DFT results

Q: What does r2SCAN meta-GGA give for a Zn atom (bonded to 4 O; 3.08 Å from the defect) at an O vacancy holding one H (charge +1; as H on metal; the missing O was bonded to 2 Ga and 1 Zn; nearest metals Ga at 1.8 Å, Ga at 1.9 Å, Zn at 2.6 Å, Zn at 3.0 Å and Zn at 3.2 Å) in low-density amorphous InGaZnO4 (5.24 g/cm³) (remark: such values missed their lab check; a learned potential made the glass)?
A: The quadrupole coupling C_Q of ⁶⁷Zn is 27.7 MHz and the field-gradient asymmetry η is 0.24.

Q: What does LAK on r²SCAN geometries give for an In atom (bonded to 6 O at 2.10 to 2.61 Å) in amorphous In-Ga-Zn oxide (In:Ga:Zn = 3:1:1) (defect-free, quenched sample 3) (remark: such values missed their lab check, which had only other elements; a learned potential made the glass; the sign means little, as η is near 1)?
A: The quadrupole coupling C_Q of ¹¹⁵In is 145 MHz.

Q: What does RPBE//r²SCAN+rVV10 give for the reaction O-SiHCl2* + H2O → O-SiHCl(OH)* + HCl (co-reactant's ligand exchange; following O-H* + SiHCl3 → O-SiHCl2* + HCl; the grafted Si is bonded to one O of the surface) on α-cristobalite SiO2(101) terminated by 4.9 non-geminal single silanol groups per nm² (1.63 nm² cell) (remark: r2SCAN+rVV10 missed its lab check on barriers; the saddle covers only part of the step)?
A: The activation barrier (from the adsorbed state) is 0.56 eV, the transition-state energy (relative to the separated reactants) is 0.20 eV and the reverse barrier (from the adsorbed products) is 0.44 eV.

Task: estimate the r²SCAN+rVV10 result for the reaction Si-CH3 + HCl → Si-Cl + CH4 of one molecule with one Si-CH3 bond in amorphous organosilicate dielectric (SiCOH) averaging 0.33 methyl groups per silicon atom (simulated as Si30C10O55H30) (at one 1.84 Å bond picked for a low product, with the attacked Si bonded to 3 O and 1 C, and the leaving C to 3 H and 1 Si at angles of 111°, 111° and 111° to the bond, at the transition state) (remark: the glass is a bond-switching model).
Answer: imaginary wavenumber with the rest of the glass held still 358 cm-1, distance from the attacked Si to the leaving C 2.21 Å, distance from the attacked Si to the molecule's Cl 2.82 Å, distance from the molecule's Cl to the transferred H 1.82 Å and distance from the leaving C to the transferred H 1.23 Å

Q: What does r²SCAN+rVV10 give for a free-standing (100) film of 6 cation layers cut from body-centred tetragonal (P42/mnm) GaN (indexed on a 5.5 × 5.5 × 3.2 Å cell, 2×1 cell, with 2 HF taken up on each face per 35 Å² cell) (remark: not checked against measurements)?
A: The change from the bulk in the spacing between cation layers 1 and 2 (counted from the surface, mean of both faces) is 1.1 %, the change from the bulk in the spacing between cation layers 2 and 3 (counted from the surface, mean of both faces) is 0.2 % and the change from the bulk in the spacing between cation layers 3 and 4 (counted from the surface, mean of both faces) is 0.0 %.

Q: What does r2SCAN meta-GGA give for Al/Ga co-doped ZrO2 (3.12/3.12 cat.%, antipolar o-phase, Pbca) with 1.56% of its O sites vacant for charge balance (stress-free, one quasi-random Zr30AlGaO63 cell) (remark: not checked against measurements)?
A: The shortest edge of the pseudocubic cell is 5.035 Å, the middle edge of the pseudocubic cell is 5.093 Å and the longest edge of the pseudocubic cell is 5.244 Å.

Q: What does r²SCAN+rVV10//rev-vdW-DF2 give for the decomposition of surface-bound WHBr to surface-bound WH and bromine adatom on W(110) (remark: the same calculation in rev-vdW-DF2 missed its lab check)?
A: The activation barrier from the adsorbed reactant is 0.42 eV.

Task: estimate the ωB97M-V//ωB97X-D3(BJ) result for the gas-phase dissociation Rh(acac)(CO)⁺ → Rh(CO) + acac⁺ (rearranged) (acac: acetylacetonato) (remark: not checked against measurements).
Answer: dissociation energy at 0 K 4.15 eV